DFT results

Formula  Space group  Method  net magnetic moment μ [μB/atom]
cobalt(III) phosphate (CoPO4)  P2_1  r²SCAN+U  0.00
Y5Si4  P2_1/c  r2SCAN  0.05
FrFeCr2O8  P-3  r²SCAN+U  0.00
Na2Ag3Br8  C2/m  r²SCAN+rVV10  0.08
VNi2Pt  I4/mmm  r2SCAN  0.00
LiCrAs2O7  C2  r²SCAN+U  0.00
SrEuAuSb  F-43m  r²SCAN+rVV10  1.75
CaNi4Cu  F-43m  r2SCAN  0.31